Computed values

a-InGaZnO$_4$ model prepared by cooling at 270 K/ps, O atom (bonded to 2 In and 2 Ga; 3.18 Å from the defect) at an O vacancy (charge 0; the missing O was bonded to 2 In and 1 Ga; nearest metals Ga at 1.1 Å, In at 2.0 Å, In at 3.0 Å, Zn at 3.2 Å and In at 3.6 Å); HSE06 on r2SCAN geometries (remark: such values missed their lab check; a learned potential made the glass; includes a lasting rearrangement of the glass); quadrupole coupling C_Q of ¹⁷O: 3.52 MHz